Computed values

| Compound | System | Method | Remark | Energy of the oxygen vacancy filling reaction with half a molecule of F2 (defect charge 0 unfilled and +1 filled, Fermi level at the conduction band minimum, negative if favoured) [eV] | Energy of the oxygen vacancy filling reaction with half a molecule of F2 (defect charge +2 unfilled and +1 filled, Fermi level at the conduction band minimum, negative if favoured) [eV] |
|---|---|---|---|---|---|
| F on O's site in amorphous InGaZnO4 (cooled at 3 K/ps) | at an O site originally bonded to Ga at 1.87 Å, Zn at 2.06 Å, In at 2.12 Å | HSE06 (relaxed in HSE06) | a learned potential made the glass; not checked against measurements; one site in one model; includes a lasting rearrangement of the glass | -4.50 | -4.74 |